{"compound": "amorphous InGaZnO_x (In/Ga/Zn molar ratio 5/1/6)", "system": "O atom (bonded to 1 In, 1 Ga and 2 Zn; 2.64 Å from the defect) at an O vacancy holding two H (charge +2; as one H on metal and a hydroxyl; the missing O was bonded to 1 In, 1 Ga and 1 Zn; nearest metals Zn at 1.7 Å, Ga at 2.0 Å, In at 2.8 Å, Zn at 3.3 Å and Zn at 3.3 Å)", "method": "DFT-r2SCAN", "remark": "not checked against measurements; a learned potential made the glass; without the cell's charged background, about 0.2 eV higher per unit of positive charge; with the core hole its sign may differ", "initial-state O 1s binding-energy shift (relative to its element's mean in the defect-free film) [eV]": 0.52, "initial-state O 1s binding-energy shift (relative to the same atom without the defect) [eV]": 0.29}
{"compound": "InGaZnO4 (amorphous, low density, 5.53 g/cm³)", "system": "O atom (bonded to 2 In, 1 Ga and 1 Zn; 3.48 Å from the defect) at an O vacancy holding one H (charge +1; as H on metal; the missing O was bonded to 3 In and 1 Ga; nearest metals Ga at 1.9 Å, In at 2.3 Å, In at 2.4 Å, In at 2.5 Å and In at 3.0 Å)", "method": "DFT-r2SCAN", "remark": "not checked against measurements; a learned potential made the glass; without the cell's charged background, about 0.2 eV higher per unit of positive charge; with the core hole its sign may differ", "initial-state O 1s binding-energy shift (relative to its element's mean in the defect-free film) [eV]": 0.29, "initial-state O 1s binding-energy shift (relative to the same atom without the defect) [eV]": -0.04}
{"compound": "glassy Ga2O3", "system": "O atom (bonded to 3 Ga; 2.68 Å from the defect) at interstitial H (charge -1; as a hydroxyl; nearest metals Ga at 2.4 Å, Ga at 2.5 Å, Ga at 2.5 Å, Ga at 2.6 Å and Ga at 2.7 Å)", "method": "DFT-r2SCAN", "remark": "not checked against measurements; a learned potential made the glass; metals trap two of the electrons, and in HSE06 such forms are almost never as stable as charge +1; includes a lasting rearrangement of the glass; without the cell's charged background, about 0.2 eV higher per unit of positive charge; with the core hole its sign may differ", "initial-state O 1s binding-energy shift (relative to its element's mean in the defect-free film) [eV]": 0.39, "initial-state O 1s binding-energy shift (relative to the same atom without the defect) [eV]": -0.31}
{"compound": "amorphous ternary oxide containing indium and zinc in a mole ratio of 1 to 3", "system": "O atom (bonded to 1 In and 2 Zn; to 1 In and 3 Zn without the defect; 3.18 Å from the defect) at an O vacancy (charge +2; the missing O was bonded to 1 In and 3 Zn; nearest metals Zn at 1.9 Å, In at 2.6 Å, Zn at 2.7 Å, Zn at 2.7 Å and Zn at 3.1 Å)", "method": "DFT-r2SCAN", "remark": "not checked against measurements; a learned potential made the glass; without the cell's charged background, about 0.2 eV higher per unit of positive charge; with the core hole its sign may differ", "initial-state O 1s binding-energy shift (relative to its element's mean in the defect-free film) [eV]": -0.26, "initial-state O 1s binding-energy shift (relative to the same atom without the defect) [eV]": 0.15}